compound  space group  case  method  remark  result
Al2BAs3  Imm2  (010) surface, 11.4 Å film  HSE06  -  E_vac − E_CBM 3.81 eV
WMo2Se2Te4  P-6m2  As substituting for Te (site 2 of 2), 1 in 16  PBEsol  doubtful: it includes the strain energy of another functional's geometry  energy of substitution 0.58 eV
CaGe₄In₂Ir₄  I-42m  -  PET-OMAD-S (machine-learned potential)  -  elastic stiffness c44 81.02 GPa; Hill-averaged Poisson ratio 0.306; longitudinal wave velocity of the polycrystalline aggregate 4.659 km/s; speed of sound (shear waves, polycrystal) 2.463 km/s; Debye temperature from elastic constants 308.3 K
CdSe₃TeZn₃  P3m1  -  PBEsol  -  lowest zone-center optical phonon frequency (negative if imaginary) 26.76 cm-1
BaCF  C2/m  (010) surface, 10.8 Å film  HSE06  -  E_vac − E_VBM 4.82 eV
YPdGa  Pnma  (001) surface, 7.5 Å film  HSE06  -  electronic DOS in a window of about ±0.2 eV centered on the Fermi energy 0.563 states/eV per atom
Hg₃MgS₃Se (11-20) surface  R3m  4.2 Å film  r²SCAN  -  E_vac − E_CBM 4.02 eV
BaNiO₅Y₂ (100) surface  Immm  5.6 Å film  PBEsol  not the ground state  surface formation energy 1.42 J m-2
Cu₄PdPt₅ (110) surface  P4/mmm  7.7 Å film  r²SCAN  -  surface formation energy 1.95 J m-2
Ge₃SSnTe₃  Pm  -  AM05  doubtful: the gap is so narrow that the bands may be inverted  directionally averaged hole effective mass (harmonic mean) 0.065 m0
Fe₂MnNi₃ (100) surface  P4/nmm  7.0 Å film  HSE06  -  electronic DOS in a window of about ±0.2 eV centered on the Fermi energy 0.328 states/eV per atom; spin polarisation near the Fermi level -33.41 %; maximum local spin moment 4.227 μ_B
Co2AlSi  P4/mmm  -  PBEsol+DMFT  -  theoretical energy band gap 0.00 eV
Hg₂SeTe₄Zn₃ (11-20) surface  R3m  8.7 Å film  N12  -  E_vac − E_VBM 4.98 eV
Ca₃Li₄N₆Si₂  C2/m  neutral calcium vacancy (V(Ca)) (12-fold site), 30-atom cell  PBEsol  doubtful: the moment doesn't fit the electron count, so bands are partly filled on this k-mesh  net spin magnetic moment per cell 0.514 μ_B; maximum local spin moment 0.054 μ_B
MgRh₃Y₂ (10-10) surface  P-3m1  12.1 Å film  r²SCAN+SOC  -  vacuum work function 3.51 eV
Ge₃S₂Se₃Sn₂ (010) surface  Cm  4.0 Å film  PBEsol  -  average nearest-neighbor distance ⟨dNN⟩ 2.536 Å; extent of the slab's atomic coordinates along the surface normal 2.348 Å; smallest interatomic separation 2.407 Å